Simulation summary

When ZrNbMoN$_{3}$ in P6$_{3}$22 is calculated with DFT-PBEsol, the elastic stiffness c33 is 741.3 GPa, the elastic stiffness c44 is 248.9 GPa, the ν (Hill average) is 0.260, the longitudinal sound velocity v$_{l}$ (polycrystalline) is 8.179 km s⁻¹, the transverse sound velocity v$_{t}$ of the polycrystalline aggregate is 4.659 km s⁻¹ and the Θ$_{D}$ (elastic) is 698.1 K.
We ran DFT (r2SCAN) on NaLuTe$_{2}$ in R$\bar{3}$m and found that its average volume per atom is 30.7 A^3/atom.